DFT results

r2SCAN+rVV10 run on bare (010) surface of NiSi (space group Pnma, b < a and b < c), O atom (bonded to 2 Si of the surface; one of 2 alike) of reacted O2 (split into 2 × O (on Si)), surface coverage 0.89 nm⁻² (remark: the thin slab distorts; the surface is metastable, as it has a lower form; other products may be lower) finished: minimum adsorbate–substrate bond length d(O–Si) = 1.70 angstrom, longest adsorbate–surface O–Si bond = 1.71 angstrom, vertical offset Δz from the highest non-H atom of the pre-adsorption surface = 1.1 angstrom
r2SCAN+rVV10 run on amorphous SiO2 surface with OH at an areal density of 4.1 nm⁻², surface O atom (bonded to 2 Si, and to Al of the adsorbate; 1.0 Å below the adsorbate-free surface's top heavy atom) beside intact adsorbed AlMe2(OiPr), surface coverage 0.69 nm⁻² (remark: one small patch, and a learned potential made the glass; the surface is metastable, as it has a lower form; at best metastable, as a reacted form is lower) finished: smallest bonded O–Si distance = 1.64 angstrom, maximum O–Si bond length = 1.97 angstrom, surface–adsorbate O–Al bond length = 1.82 angstrom
r2SCAN+rVV10 run on adsorbate-free (111) surface of CoSi2 with Si/Co/Si as its top three atomic layers, O atom (bonded to 2 Si of the surface) of reacted N2O (split into N2 (on Co) and O (on Si)), surface coverage 0.91 nm⁻² (remark: other products may be lower) finished: minimum adsorbate–substrate bond length d(O–Si) = 1.71 angstrom, longest adsorbate–surface O–Si bond = 1.74 angstrom, vertical offset Δz from the highest non-H atom of the pre-adsorption surface = -0.6 angstrom
r2SCAN+rVV10 run on H-terminated Si0.5Ge0.5(100)-(2×1) (one H per dimer atom), O atom (bonded to 2 Si of the surface) of adsorbed atomic O, surface coverage 0.82 nm⁻² (remark: one random arrangement of the alloy; a bond of the surface opens) finished: minimum adsorbate–substrate bond length d(O–Si) = 1.64 angstrom, longest adsorbate–surface O–Si bond = 1.65 angstrom, vertical offset Δz from the highest non-H atom of the pre-adsorption surface = -0.1 angstrom
r2SCAN+rVV10 run on clean β-Si3N4(0001) surface, O atom (bonded to 2 Si of the surface) of reacted O3 (split into O (on Si) and O2 (on N and Si)), surface coverage 0.67 nm⁻² (remark: the surface is metastable, as it has a lower form; other products may be lower) finished: minimum adsorbate–substrate bond length d(O–Si) = 1.62 angstrom, longest adsorbate–surface O–Si bond = 1.64 angstrom, vertical offset Δz from the highest non-H atom of the pre-adsorption surface = -0.4 angstrom